DFT results

trigonal TaSnTiSe$_6$ (P3m1, #156), Pb$_\text{Sn}$ center, on 1 of 4 sublattice sites by rVV10 → density of states within about 0.4 eV of the Fermi level 0.452 states/eV per atom
CoPt2Ni2 (R3m) by r2SCAN meta-GGA → formation energy 0.01 eV per atom
MgSn4Te5 (R-3m) by revTPSS (remark: doubtful: the gap is so narrow that the bands may be crossed or inverted) → calculated smallest direct gap 0.173 eV
orthorhombic RuW$_5$Ta$_6$ (Immm, #71), neutral Ru$_\text{W}$ center (site 3 of 3), 24-atom supercell, referenced to the pure elements by DFT (PBEsol) (remark: doubtful: it relaxed to a cell whose proportions differ from the given one's by over 8%) → formation energy -0.74 eV
monoclinic Co$_2$FeZr (C2/m, #12), neutral Co$_\text{Fe}$ center (site 1 of 2), calculated in a cell of 36 atoms by BEEF-vdW → density of states within about 0.4 eV of the Fermi level 1.137 states/eV per atom, spin polarisation near the Fermi level -43.67 %, net spin moment of the cell 34.12 μB, largest spin moment on one atom 2.359 μB
tetragonal Ga$_5$CuTi$_4$(110) surface (P4/m, #83), slab thickness = 13.1 Å by optB88-vdW → density of states within about 0.2 eV of the Fermi level 0.771 states/eV per atom
rhombohedral MgK$_2$C$_2$O$_6$ (R-3m, #166), Ga$_\text{Mg}$ center, on 1 of 4 sublattice sites by HISS → calculated widest gap near the Fermi level 3.145 eV, calculated gap between filled and empty levels 1.832 eV, net spin moment of the cell 1 μB, largest spin moment on one atom 0.406 μB
Ir3Co (Imm2) by BEEF-vdW → density of states within about 0.2 eV of the Fermi level 1.022 states/eV per atom, mean Fermi velocity 3.766 10⁵ m/s, spin polarisation near the Fermi level -4.62 %, largest spin moment on one atom 1.857 μB
orthorhombic CoIr$_2$Mo (Ama2, #40) by HSE06 hybrid DFT → volume 13.2 Å³ per atom
tetragonal SnWV(101) surface (I4/mmm, #139), slab thickness = 12.5 Å by HISS → density of states within about 0.2 eV of the Fermi level 0.496 states/eV per atom
AgZnGaSe3 (Cm), (010) surface, 8.0 Å film by PBEsol+D3(BJ) → calculated smallest direct gap 1.499 eV
rhombohedral Ti$_2$Hf$_2$C$_3$N (R-3m, #166) by r2SCAN meta-GGA → lattice constant a 3.163 Å, lattice constant c 30.91 Å, density 9.349 g/cm³, mean distance to the nearest neighbour 2.213 Å, shortest distance between two atoms 2.172 Å